rutile TiO2, (101) film strained 25% of the way to the lattice of RhO2, space group P21/c, the ideal rutile cell's axes by PBEsol on r2SCAN+rVV10 geometries (remark: this method missed its lab check) -> optical permittivity along a 7.45, optical permittivity along b 7.40, optical permittivity along c 8.83
rutile TiO2 with 1 Zn for Ti and 2 interstitial H in 8 formula units, lowest arrangement found, stress-free, space group Cm, the ideal rutile cell's axes a ≤ b by DFT-LDA (remark: the same calculation in PBEsol on the r2SCAN+rVV10 structure missed its lab check) -> optical permittivity along a 6.51, optical permittivity along b 6.54, optical permittivity along c 7.45